{"formula": "Sr5Ca2", "sg": "C2/c", "xc": "DFT (PBEsol)", "formation energy from the elements [eV atom⁻¹]": 0.02}
{"formula": "Cs2HgF4", "sg": "I4/mmm", "case": "(001) slab, 14.2-Å-thick slab", "xc": "N12-SX", "calculated bandgap [eV]": 3.68}
{"formula": "CaMnOS", "sg": "Cmc21", "case": "(100) slab, 5.6-Å-thick slab", "xc": "hybrid DFT (HSE06)", "remark": "not the ground state", "maximum spin magnetic moment on a single atom [μ_B]": 4.138}
{"formula": "Sc3InS", "sg": "Pm-3m", "case": "neutral indium antisite on the sulfur site, periodic cell with 40 atoms", "xc": "DFT (r2SCAN)", "average nearest-neighbor outward relaxation at the defect site [angstrom]": 0.111, "largest host-atom relaxation distance [angstrom]": 0.111}
{"formula": "AgAlSe2", "sg": "P42/m", "case": "(101) slab, 8.6-Å-thick slab", "xc": "DFT (PBEsol)", "ionization potential (IP) [eV]": 5.82}
{"formula": "ScCuOS", "sg": "P4/nmm", "case": "(100) surface, 14.4 Å film", "xc": "DFT-LDA", "remark": "doubtful: it includes the strain energy of another functional's geometry", "surface energy per unit area [J/m²]": 0.87}
{"formula": "ScV2", "sg": "I4/mmm", "case": "(101) surface, 9.0 Å film", "xc": "DFT (r2SCAN)", "surface energy per unit area [J/m²]": 2.02}
{"formula": "Ca2SnO4", "sg": "Pbam", "case": "calcium-site zinc, 1-in-8 replacement", "xc": "DFT (r2SCAN)", "remark": "doubtful: it includes the strain energy of another functional's geometry", "ΔE_sub [eV]": 4.11}